First-principles data

Ir5 Pt1 Sc6 (Cmmm), (010) face, thickness t = 19.9 Å by PBEsol => N(E) within ~0.2 eV of E<sub>F</sub> 0.555 states/eV per atom
VAl5 (P6322), (10-10) surface, 8.4 Å film by r2SCAN => N(E) within ~0.2 eV of E<sub>F</sub> 0.481 states/eV per atom, electron spin polarization in an energy window around E<sub>F</sub> -7.60 %, max. atomic spin moment m<sub>s</sub> 2.530 Bohr magnetons
La2IrAg (R-3m) by HISS (remark: doubtful) => N(E) within ~0.2 eV of E<sub>F</sub> 0.312 states/eV per atom
Cu2 In3 Mg3 Rh1, thin film exposing the (10-10) face, film thickness ~13 Å, plane indexed on the ordered lattice by vdW-DF3-opt2 => N(E) within ~0.2 eV of E<sub>F</sub> 0.386 states/eV per atom
La2YSc (R3m) by HSE06 => N(E) within ~0.2 eV of E<sub>F</sub> 1.241 states/eV per atom, mean Fermi speed 2.579 10⁵ m/s
Se1 Te2 Y3 (I4/mmm) by GAM => N(E) within ~0.2 eV of E<sub>F</sub> 0.497 states/eV per atom
Ir2 Sn1 U2 (P4/mbm), (100) face, thickness t = 3.8 Å by PBEsol+SOC => N(E) within ~0.2 eV of E<sub>F</sub> 2.152 states/eV per atom, max. atomic spin moment m<sub>s</sub> 1.404 Bohr magnetons, largest single-atom μ<sub>orb</sub> (magnitude) 1.307 Bohr magnetons
Ag1 La2 Sn2 (P4/mbm), (100) face, thickness t = 15.2 Å by HSE06 => N(E) within ~0.2 eV of E<sub>F</sub> 0.546 states/eV per atom
CaPt2 (P63/mmc), (10-10) surface, 13.9 Å film by PBEsol => N(E) within ~0.2 eV of E<sub>F</sub> 0.624 states/eV per atom
Ga1 In2 Sr4 (R-3m) by PBEsol => N(E) within ~0.2 eV of E<sub>F</sub> 0.907 states/eV per atom, VRH shear modulus G 14.20 GPa, aggregate Young's modulus Y (VRH) 35.84 GPa, second-order elastic constant C<sub>11</sub> 46.37 GPa, second-order elastic constant C<sub>12</sub> 19.32 GPa, second-order elastic constant C<sub>13</sub> 12.22 GPa
Ir2 Si1 (Pnma), (001) face, thickness t = 15.3 Å by r2SCAN+SOC => N(E) within ~0.2 eV of E<sub>F</sub> 0.536 states/eV per atom
Ta5Mo (C2/m), (100) surface, 4.9 Å film by r2SCAN+SOC => N(E) within ~0.2 eV of E<sub>F</sub> 0.591 states/eV per atom
trinickel phosphide (Cmcm), (001) face, thickness t = 6.6 Å by HISS => N(E) within ~0.2 eV of E<sub>F</sub> 0.320 states/eV per atom
Al5 Co2 Ni1 Ru2 (R-3m), (11-20) face, thickness t = 8.2 Å by PBEsol => N(E) within ~0.2 eV of E<sub>F</sub> 0.720 states/eV per atom
ScHf4Rh5 (P4/mmm), (110) surface, 4.6 Å film by LDA => N(E) within ~0.2 eV of E<sub>F</sub> 0.657 states/eV per atom
SrY3In2 (Pmc21), (110) surface, 14.0 Å film by optPBE-vdW => N(E) within ~0.2 eV of E<sub>F</sub> 0.989 states/eV per atom
Ag2 Pd1 Sn1 (P-6m2) by HLE17 => N(E) within ~0.2 eV of E<sub>F</sub> 0.376 states/eV per atom, mean Fermi speed 9.021 10⁵ m/s
TiVMoPt (F-43m), (110) surface, 8.7 Å film by WC => N(E) within ~0.2 eV of E<sub>F</sub> 0.983 states/eV per atom
Pt1 Rh8, thin film exposing the (110) face, parent-cubic {100} orientation, with a thickness of about 11 Å by EV93 => N(E) within ~0.2 eV of E<sub>F</sub> 1.522 states/eV per atom
As1 Cu2 Sb1 Sr1 (P4/nmm) by PBEsol => N(E) within ~0.2 eV of E<sub>F</sub> 0.364 states/eV per atom
Mo4 Re1 S9 Te1 (Cm), nanosheet, 1L by rVV10 => N(E) within ~0.2 eV of E<sub>F</sub> 0.515 states/eV per atom, electron spin polarization in an energy window around E<sub>F</sub> 1.07 %, max. atomic spin moment m<sub>s</sub> 0.251 Bohr magnetons
MgPd3P (P21/m), (010) surface, 5.9 Å film by HSE12s => N(E) within ~0.2 eV of E<sub>F</sub> 0.336 states/eV per atom
Li2CuSn2, (001) film, about 10 Å thick, with Zn for the outermost Li by r2SCAN (remark: doubtful) => N(E) within ~0.2 eV of E<sub>F</sub> 0.473 states/eV per atom
Ge1 Ti1 V1 (I4/mmm), (001) face, thickness t = 20.8 Å by optB88-vdW => N(E) within ~0.2 eV of E<sub>F</sub> 0.741 states/eV per atom